Within M06-SX, tetragonal Hf₃ZrO₈ (No. 121) is found to have a mixing energy relative to HfO₂ and ZrO₂ in the P42/nmc structure of 0.679 meV per atom.